Computed values

[PET-OMat-S (machine-learned potential)] CoNi3Si8 [P4/mmm], +2.25% shear strain between [110] and [001]: ΔE vs. the undeformed cell = 1.296 meV/atom, shear stress σs = 1.347 GPa